Computed values

Within harmonic transition-state theory on rev-vdW-DF2, fluorine loss from adsorbed SiCl₃F (SiCl₃F* → SiCl₃* + F*) on the Si/Ti-terminated C54-TiSi₂(131) slab with bulk axes a < b < c (remark: this method missed its lab check on barriers; the path may rise further; only an estimate, as no saddle converged; further bonds break past the saddle) is found to have a base-10 logarithm of the forward reaction rate constant in s⁻¹ at 200 °C of 11.0, a base-10 logarithm of the forward reaction rate constant in s⁻¹ at 300 °C of 11.2, a base-10 logarithm of the forward reaction rate constant in s⁻¹ at 400 °C of 11.3, a log10 of the backward rate constant in site⁻¹ s⁻¹ at 300 °C and unit coverages of -7.5 and a log10 of the reactive sticking probability at 300 °C of 0.0.
Within B3LYP-D4/C-PCM, the first transition state in the aqueous cleavage of the Si-Si bond of SiF3-SiF3 (a cluster model of silicon) by OH⁻ (3 further explicit waters, etchant at 1 mol/L, associative path; at this point: Si-O forms and H transfer) is found to have a Si–Si(leaving group) distance of 2.315 Å, a modulus of the imaginary frequency ω_i of 59 cm^-1, a length of the forming Si–O bond of 2.856 Å and an attack angle relative to the bond to the leaving group of 179 degrees.
a V_Si–H complex near the interface of Si₃N₄ on Si(001) (3.8 angstroms inside the silicon from interface 1) was studied in HISS (remark: one site in one model; one charge is only metastable; the passivant doesn't stay bonded at the defect; includes a wider rearrangement of the stack; its rebonding leaves an atom further out short of a bond; the same calculation in HSE06 missed its lab check), where its thermodynamic transition level ε(+3/+2) relative to the Si valence band maximum equals -0.21 eV.
Ti diffusion along the coincident-site Cu(111)/Si₃N₄(0001) heterointerface (β-Si₃N₄) (9:1 heterointerface supercell, azimuthal angle 0°, misfit strain of -0.3% and -0.3% accommodated in Si₃N₄) was studied in DFT (PBEsol) (remark: the same calculation in r2SCAN missed its lab check; an idealized interface), where its Arrhenius activation energy for diffusion along [1̄01], including any point-defect formation term equals 1.56 eV and its Arrhenius activation energy for diffusion along [12̄1], including any point-defect formation term equals 1.56 eV.
Within harmonic transition-state theory on rev-vdW-DF2, the elementary step SiH₂I₂* → SiH₂I* + I* on the Pt-precovered (17.7 per nm²) Si-terminated PtSi(011) surface, axes b < a < c (cell cross-section 1.58 nm^2) (remark: this method missed its lab check on clean surfaces' barriers; the saddle is mainly another motion than the bond's breaking; further bonds break past the saddle) is found to have a log10 of the reactive sticking probability at 300 °C of 0.0.
Within HSE06 on r2SCAN geometries, an O atom (bonded to 1 In and 3 Zn; 1.58 Å from the defect) at an O vacancy with one H 3.7 Å away (charge +1; as H on metal; the missing O was bonded to 3 In and 2 Zn; the metals nearest to the vacant site are Zn at 2.2 Å, In at 2.2 Å, In at 2.3 Å, In at 2.5 Å and Zn at 2.5 Å) in amorphous In-Ga-Zn oxide (In:Ga:Zn = 2:1:3) (remark: such values missed their lab check; a learned potential made the glass) is found to have a ¹⁷O quadrupolar coupling constant C_Q of -3.28 MHz.
The Hᵢ–Zr_{Y} pair in bixbyite yttrium oxide (charge -1, spin 1/2, on the Y site with 6 O at a mean 2.28 Å, about C1 symmetry, nucleus: Y with 6 O at 2.25 to 2.35 Å, 3.78 Å from the atom with the most spin) was studied in DD-PBE0 on HSE06 geometries, where its atomic spin population (Voronoi partitioning) equals 0.063 electrons.
the reaction cyclo[CH₂CH₂CH₂CH₂CH₂]* → cyclo[CH₂CH₂CH₂CH₂CH]* + H* on Si-terminated HfSi(210) (axes b < c < a) was studied in harmonic transition-state theory on r2SCAN+rVV10//rev-vdW-DF2 (remark: the same calculation in rev-vdW-DF2 missed its lab check on barriers), where its base-10 logarithm of the forward reaction rate constant in s⁻¹ at 200 °C equals 3.0, its base-10 logarithm of the forward reaction rate constant in s⁻¹ at 300 °C equals 4.6, its base-10 logarithm of the forward reaction rate constant in s⁻¹ at 400 °C equals 5.7, its log10 of the backward rate constant in site⁻¹ s⁻¹ at 300 °C and unit coverages equals 8.7 and its log10 of the reactive sticking probability at 300 °C equals -6.4.
GaSb [F-43m] (in compression along [111], other stresses relaxed) was studied in r2SCAN meta-GGA, where its volumetric strain (expansion positive) under 0.8% compressive strain equals -0.5 %, its volumetric strain (expansion positive) under 2% compressive strain equals -1.3 %, its volumetric strain (expansion positive) under 4% compressive strain equals -2.5 %, its volumetric strain (expansion positive) under 6% compressive strain equals -3.5 %, its volumetric strain (expansion positive) under 8% compressive strain equals -4.5 % and its volumetric strain (expansion positive) under 10% compressive strain equals -5.5 %.
Within RPBE-D3//r2SCAN+rVV10, ZnEt2 adsorbed on Ge(111), with one H on each top Ge atom (coverage 0.80 per nm², intact) (remark: not checked against measurements) is found to have a ΔE_ads (negative means binding) of -0.44 eV.
the reaction Mo(PhEt)* → Mo(cyclo[C(CHCH3)CHCHCHCHCH])* + H* on Mo(321) (PhEt: ethylbenzene) was studied in harmonic transition-state theory on rev-vdW-DF2 (remark: this method missed its lab check on barriers; an adsorbate's ring lies on the surface, and has nearly left its metal; the barrier may be too low, as DFT didn't follow the whole path), where its base-10 logarithm of the forward reaction rate constant in s⁻¹ at 200 °C equals 10.0, its base-10 logarithm of the forward reaction rate constant in s⁻¹ at 300 °C equals 10.6 and its base-10 logarithm of the forward reaction rate constant in s⁻¹ at 400 °C equals 11.0.
The Y_{Hf}–Sr_{Hf} pair in polar orthorhombic hafnium oxide [#29] (charge 0, spin 1/2, about C1 symmetry, nucleus: Hf with 7 O at 2.06 to 2.27 Å, 2.1 Å from the atom with the most spin) was studied in HSE06 hybrid DFT (remark: a lower, rearranged state exists; the electron may be partly the host's own; the isotropic part lacks core polarization), where its A_iso(¹⁷⁷Hf) equals -19.5 MHz and its axial part (A∥ − A_iso)/2 of the ¹⁷⁷Hf hyperfine tensor equals -0.70 MHz.